[r2SCAN meta-GGA] rhombohedral CaMo₁₆O₄₄ (R3̄, no. 148): ΔHf = -2.17 eV/atom
[HSE06+D3] monoclinic Hg₃SeS₂ (Cc, no. 9): ΔHf = -0.25 eV/atom
[r2SCAN meta-GGA] orthorhombic GdMg₂Au (Cmcm, no. 63): ΔHf = -0.52 eV/atom
[r2SCAN meta-GGA] MgS (F-43m): ΔHf = -1.65 eV/atom; vs lab value: MgS (Fm-3m): formation enthalpy -346 kJ/mol (298.15 K)